## bare Cu(111) surface, reaction Ru(EtCp)(dmpd) → C14H19Ru* + H* (by C-H scission; Ru(EtCp)(dmpd) = (2,4-dimethylpentadienyl)(ethylcyclopentadienyl)ruthenium) at a full inhibitor layer of 3-hexyne (bound by hexyne → C6H9* + ½ H2; 2.7 per nm²), less one molecule per cell,, surface cell area 1.48 nm²
rev-vdW-DF2//r2SCAN+rVV10 results
remark: not checked against measurements; the inhibitors move aside, over an unknown barrier
ΔE$_{r}$ for forming the adsorbed products from the non-interacting reactants: 0.24 eV

## bare TiN(100) surface, reaction C4H7O2* → C3H7* + CO2 at a full inhibitor layer of butanoic acid (bound by nPrCOOH → C4H7O2* + ½ H2; 5.6 per nm²), surface cell area 1.78 nm²
optB88-vdW//r2SCAN+rVV10 results
remark: r2SCAN+rVV10 missed its lab check on layers' densities and losses
E$_{rxn}$, adsorbed final state: 2.38 eV
overall reaction energy to the desorbed, non-interacting products: 2.76 eV
energy cost of desorbing the volatile by-product: 0.38 eV

## AlN(0001), with NH2 on three in four of the top Al atoms and NH3 on the rest, carrying the product of RuCpEt(CO)2 → Ru(C5H5)Et(CO)* + CO, reaction Ru(C5H5)Et(CO)* + H2 → RuHEt(CO)* + CpH, surface cell area 1.00 nm²
optB88-vdW//r2SCAN+rVV10 results
remark: not checked against measurements; other bonds change too; the polar slab has an unscreened field; the precursor's own reaction is doubtful
ΔE$_{r}$ for forming the adsorbed products from the non-interacting reactants: 0.34 eV
energy cost of desorbing the volatile by-product: 0.96 eV

## amorphous HfO$_{2}$ with 6.7 OH/nm², reaction [C6H6N]* + GaCl3 → Cl* + [C6H6N]GaCl2 at a full inhibitor layer of aniline (bound by aniline + OH* → C6H6N* + H2O; 4.2 per nm²), less one molecule per cell,, surface cell area 1.19 nm²
rev-vdW-DF2//r2SCAN+rVV10 results
remark: not checked against measurements; one patch of a glass that a learned potential made
ΔE$_{rxn}$ (separated reactants → separated products): 0.02 eV

## amorphous SiO$_{2}$ with 4.1 OH/nm², reaction O-[C4H12NSi]* + Mo(NMe2)4 → O-Mo(NMe2)3* + [C4H12NSi]NMe2 (Mo(NMe2)4 = tetrakis(dimethylamido)molybdenum) at a full inhibitor layer of bis(dimethylamino)dimethylsilane (bound by SiMe2(NMe2)2 + H* → SiC4H12N* + C2H7N; 2.1 per nm²), surface cell area 1.45 nm²
HSE06-D3(BJ)//r2SCAN+rVV10 results
remark: not checked against measurements; one patch of a glass that a learned potential made; the slab has a lower form
ΔE$_{rxn}$ (separated reactants → separated products): 0.40 eV

## β-Si3N4(0001) with 6.0 OH and 6.0 NH per nm², carrying the product of O-H* + Mo(PhEt)2 → O-Mo(PhEt)(PhEt·H)*, reaction Mo(PhEt)(PhEt·H)* + H2 → MoH(PhEt)* + PhEt·H2, surface cell area 1.50 nm²
optB88-vdW//r2SCAN+rVV10 results
remark: not checked against measurements; the reference surface relaxed to a lower form; the slab has a lower form; the surface rearranged as it relaxed
ΔE$_{r}$ for forming the adsorbed products from the non-interacting reactants: 0.53 eV
ΔE$_{rxn}$ (separated reactants → separated products): 1.03 eV
energy cost of desorbing the volatile by-product: 0.50 eV

## bare W(110) surface, reaction Mo(cht)(CO)3 → C10H7MoO3* + H* (by C-H scission; Mo(cht)(CO)3 = tricarbonyl(cycloheptatriene)molybdenum) at a full inhibitor layer of pyridine (bound by pyridine → C5H4N* + ½ H2; 4.7 per nm²), surface cell area 1.48 nm²
optB88-vdW//r2SCAN+rVV10 results
remark: not checked against measurements; a product has no bond to the surface, and might desorb; the inhibitors move aside, over an unknown barrier; the reference layer relaxed to a lower form
ΔE$_{r}$ for forming the adsorbed products from the non-interacting reactants: -0.04 eV

## Ru(0001)-(2×2)-O (0.25 ML, hcp sites), reaction [C4H9S]* + MoO2Cl2 → Cl* + [C4H9S]MoO2Cl at a full inhibitor layer of butanethiol (bound by BuSH → C4H9S* + ½ H2; 5.7 per nm²), less one molecule per cell,, surface cell area 1.76 nm²
optB88-vdW//r2SCAN+rVV10 results
remark: not checked against measurements; the reference layer relaxed to a lower form
ΔE$_{r}$ for forming the adsorbed products from the non-interacting reactants: -0.25 eV
ΔE$_{rxn}$ (separated reactants → separated products): 1.40 eV

## clean a-Al$_{2}$O$_{3}$ surface, reaction Ru(PhEt)(Et-chd) → Ru(PhEt)* + Et-chd (Ru(PhEt)(Et-chd) = (1-ethyl-1,4-cyclohexadiene)(ethylbenzene)ruthenium), surface cell area 1.11 nm²
ωB97M-V//r2SCAN+rVV10 results
remark: not checked against measurements; one patch of a glass that a learned potential made
ΔE$_{r}$ for forming the adsorbed products from the non-interacting reactants: -1.07 eV
ΔE$_{rxn}$ (separated reactants → separated products): 0.01 eV
energy cost of desorbing the volatile by-product: 1.08 eV

## Si(100)-(2×1):H with one H per dimer atom, reaction Si-H* + Mo(NtBu)2(NMe2)2 → Si-NMe2* + MoH(NtBu)2(NMe2) (Mo(NtBu)2(NMe2)2 = bis(tert-butylimido)bis(dimethylamido)molybdenum), surface cell area 2.36 nm²
optB88-vdW//r2SCAN+rVV10 results
remark: not checked against measurements
ΔE$_{r}$ for forming the adsorbed products from the non-interacting reactants: -0.61 eV
ΔE$_{rxn}$ (separated reactants → separated products): 0.04 eV
energy cost of desorbing the volatile by-product: 0.65 eV

## bare Mo(110), reaction Ta(NtBu)(NMe2)3 → Ta(NtBu)(NMe2)2* + NMe2* (Ta(NtBu)(NMe2)3 = (tert-butylimido)tris(dimethylamido)tantalum) at a full inhibitor layer of aniline (bound by aniline → C6H6N* + ½ H2; 2.6 per nm²), less one molecule per cell,, 1.54 nm² cell
optB88-vdW//r2SCAN+rVV10 results
remark: not checked against measurements
ΔE$_{r}$ for forming the adsorbed products from the non-interacting reactants: -1.63 eV

## model native oxide of Mo: a-MoO$_{3}$, 4.1 OH nm⁻², reaction O-H* + MoCl5 → O-MoCl4* + HCl at a full inhibitor layer of butylphosphonic acid (bound by BuPO3H2 + OH* → PC4H10O3* + H2O; 3.4 per nm²), less one molecule per cell,, surface cell area 1.46 nm²
rev-vdW-DF2//r2SCAN+rVV10 results
remark: not checked against measurements; includes a rearrangement of the surface; one patch of a glass that a learned potential made; the reference layer relaxed to a lower form
ΔE$_{rxn}$ (separated reactants → separated products): -0.01 eV